Simulation summary

Calculations on YAl3Ga2N6 (P3m1) (-2.4% biaxial strain in the (0001) plane) with PBEsol yield a ΔE vs. the undeformed cell of 20.07 meV per atom and an average of the two in-plane principal stresses (tension taken as positive) of -14.52 GPa.
Calculations on Sr₃HfTiO₇ (I4mm) (uniaxial [001] strain of +1.5%, laterally clamped) with MACE-MPA-0 (machine-learned potential) yield a ΔE vs. the undeformed cell of 2.325 meV per atom and a uniaxial stress (+ tensile, − compressive) of 3.416 GPa.
Calculations on β-NiAl (uniaxially strained by +2% along [111]) with PET-OMAD-S (machine-learned potential) yield a ΔE vs. the undeformed cell of 3.685 meV per atom and a uniaxial stress (+ tensile, − compressive) of 4.911 GPa.
With PBEsol, we obtain for Ga₃AlSb₄ (Cm) (-1.2% isotropic strain within the (001) plane) a ΔE vs. the undeformed cell of 2.688 meV per atom and an average of the two in-plane principal stresses (tension taken as positive) of -1.206 GPa.
Calculations on CaMg₂As₂ (P3̄m1) (ε_biax = +1.6% in the (0001) plane, all other strains zero) with PET-OMat-S+D3(BJ) (machine-learned potential) yield a ΔE vs. the undeformed cell of 5.026 meV per atom and an average of the two in-plane principal stresses (tension taken as positive) of 2.146 GPa.
Calculations on Ag₂PdO₂ (Immm) (ε_biax = +3.6% in the (001) plane, all other strains zero) with PBE (remark: doubtful) yield a ΔE vs. the undeformed cell of 24.37 meV per atom.
With PBE+D3, we obtain for InAlO3 (R3c) (+4.5% biaxial strain in the (11-20) plane) a ΔE vs. the undeformed cell of 36.26 meV per atom and an average of the two in-plane principal stresses (tension taken as positive) of 11.67 GPa.
With optB88-vdW, we obtain for Ca₄PBiO (I4mm) (+0.5% isotropic strain within the (100) plane) a ΔE vs. the undeformed cell of 0.420 meV per atom and an average of the two in-plane principal stresses (tension taken as positive) of 0.548 GPa.
Calculations on TiRuO₄ (P2₁/c) (+2% isotropic strain within the (010) plane) with MACE-MPA-0 (machine-learned potential) yield a ΔE vs. the undeformed cell of 9.525 meV per atom and an average of the two in-plane principal stresses (tension taken as positive) of 7.455 GPa.
With SevenNet-l3i5 (machine-learned potential), we obtain for InGaAl₂O₆ (R3) (uniaxial [0001] strain of +1.6%, laterally clamped) a ΔE vs. the undeformed cell of 2.499 meV per atom and a uniaxial stress (+ tensile, − compressive) of 4.908 GPa.
With PET-OMat-S (machine-learned potential), we obtain for cubic CdF₂ (-1% isotropic strain within the (111) plane) a ΔE vs. the undeformed cell of 0.600 meV per atom and an average of the two in-plane principal stresses (tension taken as positive) of -0.736 GPa.
Calculations on TiNbCo₄ (F4̄3m) (+0.75% isotropic strain within the (001) plane) with SevenNet-l3i5 (machine-learned potential) yield a ΔE vs. the undeformed cell of 0.975 meV per atom and an average of the two in-plane principal stresses (tension taken as positive) of 1.662 GPa.